reaction Al(CH3)2Cl* → Al(CH3)Cl* + CH3* on Al/Sc-terminated Al3Sc(111) precovered with 2.5 Me-amd per nm², 2.03 nm² cell, Me-amd: N,N'-dimethylacetamidinate; r²SCAN+rVV10//rev-vdW-DF2 (remark: the same calculation in rev-vdW-DF2 missed its lab check on clean surfaces' barriers; the layer rearranges into a higher form than its reference, and a lower one may exist; it binds differently on the clean surface; the clean surface's cell may differ in width); transition-state energy relative to that on the clean surface, both referenced to the gas phase 0.46 eV
dissociation of adsorbed SiH(CH$_3$)$_3$ into adsorbed Si(CH$_3$)$_3$ and H on N(CH$_3$)$_2$-precovered Mo(110) (4.5 N(CH$_3$)$_2$ per nm²), 1.12 nm² cell; rev-vdW-DF2 (remark: this method missed its lab check on clean surfaces' barriers; the layer rearranges into a higher form than its reference, and a lower one may exist; the clean surface's value is doubtful); transition-state energy relative to that on the clean surface, both referenced to the gas phase 1.21 eV
the reaction Ru(C2H5)Cp(CO)2* → RuCp(CO)2* + C2H5* on Ru(0001) precovered with 5.0 C2H5 per nm², 1.59 nm² cell; rev-vdW-DF2 (remark: this method missed its lab check on clean surfaces' barriers; the layer rearranges into a higher form than its reference, and a lower one may exist; the search may have missed a lower arrangement of the layer; it binds differently on the clean surface); transition-state energy relative to that on the clean surface, both referenced to the gas phase 2.04 eV
H$_2$_ad → 2 H_ad on Ir(111) with a preadsorbed N layer of 5.8 atoms nm⁻², 1.03 nm² cell; rev-vdW-DF2 (remark: this method missed its lab check on clean surfaces' barriers; the saddle is mainly another motion than the bond's breaking; the clean surface's value is doubtful); transition-state energy relative to that on the clean surface, both referenced to the gas phase -0.06 eV
MoBr* dissociation to Mo* + Br* on Si-precovered (14.8 nm⁻²) Si-terminated Mo$_3$Si(110), 1.35 nm² cell; RPBE//rev-vdW-DF2 (remark: the layer has a lower arrangement that the search missed; the surface itself rearranges; the layer rearranges into a higher form than its reference, and a lower one may exist); transition-state energy relative to that on the clean surface, both referenced to the gas phase -0.79 eV
reaction SiH2Cl2* → SiHCl2* + H* on Si-terminated PtSi(011) (axes b < a < c) precovered with 3.8 CH2CHCH2 per nm², 1.58 nm² cell; optB88-vdW//rev-vdW-DF2 (remark: the same calculation in rev-vdW-DF2 missed its lab check on clean surfaces' barriers; it binds differently on the clean surface); transition-state energy relative to that on the clean surface, both referenced to the gas phase 0.30 eV
CH$_3$CH$_2$I(ads) → CH$_2$CH$_2$I(ads) + H(ads) on acetylacetonate-covered Rh(111) (1.9 ligands/nm²), 1.57 nm² cell, acac: acetylacetonate; RPBE//rev-vdW-DF2 (remark: the clean surface's cell may differ in width); transition-state energy relative to that on the clean surface, both referenced to the gas phase 1.49 eV
the reaction Ni(CH2CHCH2)2* → Ni(CH2CHCH2)(CH2CCH2)* + H* on Ni-terminated δ-Ni2Si(100) (axes b < a < c) precovered with 2.9 N(CH3)2 per nm², 1.05 nm² cell; r²SCAN+rVV10//rev-vdW-DF2 (remark: the same calculation in rev-vdW-DF2 missed its lab check on clean surfaces' barriers; the layer rearranges into a higher form than its reference, and a lower one may exist; it binds differently on the clean surface); transition-state energy relative to that on the clean surface, both referenced to the gas phase 1.37 eV
decomposition of TaI$_5$* to TaI$_4$* + I* over silicon-terminated TaSi$_2$(10-12) with preadsorbed hydrogen (13.8 atoms/nm²), 1.53 nm² cell; RPBE//rev-vdW-DF2 (remark: the surface itself rearranges; the layer rearranges into a higher form than its reference, and a lower one may exist; the clean surface was searched harder than the layer; it binds differently on the clean surface; the clean surface's value is doubtful); transition-state energy relative to that on the clean surface, both referenced to the gas phase 2.34 eV
reaction H2* → 2 H* on Si-terminated CoSi2(111) precovered with 10.8 H per nm², 1.12 nm² cell; r²SCAN+rVV10//rev-vdW-DF2 (remark: the same calculation in rev-vdW-DF2 missed its lab check on clean surfaces' barriers; the clean surface's value is doubtful; it binds differently on the clean surface); transition-state energy relative to that on the clean surface, both referenced to the gas phase 0.39 eV
Si$_3$H$_8$* dissociation to SiH$_3$SiHSiH$_3$* + H* on the (10-12) face of Si-terminated NbSi$_2$ carrying 7.8 CH$_3$ per nm², 1.53 nm² cell; rev-vdW-DF2 (remark: this method missed its lab check on clean surfaces' barriers; the barrier may be too high, as the path starts above the reactants' lowest state; the surface itself rearranges; the layer rearranges into a higher form than its reference, and a lower one may exist; may include a further rebuilding of the surface; it binds differently on the clean surface); transition-state energy relative to that on the clean surface, both referenced to the gas phase 2.36 eV
reaction Mo(N(CH3)2)4* → Mo(CH3NCH2)(N(CH3)2)3* + H* on Si-terminated tetragonal MoSi2(112) precovered with 4.8 I per nm², 1.65 nm² cell; rev-vdW-DF2 (remark: this method missed its lab check on clean surfaces' barriers; the layer rearranges into a higher form than its reference, and a lower one may exist; it binds differently on the clean surface); transition-state energy relative to that on the clean surface, both referenced to the gas phase 1.63 eV
the reaction SiH3N(CH3)2* → N(CH3)2* + SiH3* on Si-terminated MnP-type RhSi(011) (axes b < a < c) precovered with 7.6 Cl per nm², 1.58 nm² cell; rev-vdW-DF2 (remark: this method missed its lab check on clean surfaces' barriers); transition-state energy relative to that on the clean surface, both referenced to the gas phase 0.56 eV